DFT results

half-Heusler ScNiSb, under 10 GPa; DFT (PBEsol) (remark: doubtful: the gap is so narrow that the bands may be inverted); CBM effective mass 0.76 mₑ
titanium dichloride (TiCl2) (Fm-3m, cubic); DFT (LDA); magnetic moment 0.67 μ_B/atom